At the r2SCAN level, monoclinic Al₂Ni₄Sr₃ (space group C2/m) shows a mean Bader charge (Sr) of 1.27 e, a mean Bader charge (Ni) of -1.48 e and a mean Bader charge (Al) of 1.07 e. According to r2SCAN, monoclinic Ni₂Ca₃Ge₄ (space group C2/m) has a mean Bader charge (Ca) of 1.42 e, a mean Bader charge (Ni) of -0.63 e and a mean Bader charge (Ge) of -0.75 e. According to r2SCAN, TiMoAl6 (space group P4/mmm) has a mean Bader charge (Ti) of 0.87 e, a mean Bader charge (Mo) of -2.09 e and a mean Bader charge (Al) of 0.20 e. According to r2SCAN+U, triclinic Mo₂P₃O₁₂ (space group P1) has a mean Bader charge (Mo) of 2.71 e, a mean Bader charge (P) of 3.92 e and a mean Bader charge (O) of -1.43 e. According to r2SCAN, orthorhombic Zn₃CuLa (space group Cmcm) has a mean Bader charge (La) of 1.51 e, a mean Bader charge (Cu) of -0.64 e and a mean Bader charge (Zn) of -0.29 e. According to r2SCAN, tetragonal Cr₂SmSi₂ (space group I4/mmm) has a mean Bader charge (Sm) of 1.50 e, a mean Bader charge (Cr) of 0.45 e and a mean Bader charge (Si) of -1.21 e. According to r2SCAN, SrRhGeSi2 (space group I4mm) has a mean Bader charge (Sr) of 1.36 e, a mean Bader charge (Rh) of -1.33 e, a mean Bader charge (Ge) of -0.50 e and a mean Bader charge (Si) of 0.24 e. According to r2SCAN, rhombohedral Re₂MgBa₄O₁₂ (space group R3m) has a mean Bader charge (Ba) of 1.64 e, a mean Bader charge (Mg) of 1.75 e, a mean Bader charge (Re) of 3.06 e and a mean Bader charge (O) of -1.20 e. According to r2SCAN, rhombohedral Ga₈ZnAg₆ (space group R-3) has a mean Bader charge (Ag) of -0.24 e, a mean Bader charge (Zn) of 0.34 e and a mean Bader charge (Ga) of 0.13 e. According to r2SCAN, orthorhombic Ga₄RhHf (space group Cmcm) has a mean Bader charge (Hf) of 1.57 e, a mean Bader charge (Rh) of -1.23 e and a mean Bader charge (Ga) of -0.08 e. According to r2SCAN, W4Mo5 (space group I4/mmm) has a mean Bader charge (W) of -0.09 e and a mean Bader charge (Mo) of 0.07 e. According to r2SCAN+rVV10, monoclinic CuCeNaCl₆ (space group C2/c) has a mean Bader charge (Na) of 0.89 e, a mean Bader charge (Ce) of 2.17 e, a mean Bader charge (Cu) of 0.95 e and a mean Bader charge (Cl) of -0.67 e.